monoclinic zirconium oxide, C replacing O paired with Ga replacing Zr (C_{O}–Ga_{Zr}), charge +2, spin 1/2, on the O site with 3 Zr at a mean 2.09 Å, about C1 symmetry, nucleus: Zr with 7 O at 2.05 to 2.30 Å, 3.47 Å from the atom with the most spin
functional: PBEsol on HSE06 geometries
⁹¹Zr quadrupole coupling constant CQ: -43.7 MHz
net spin within the atom's Voronoi cell: 0.014 electrons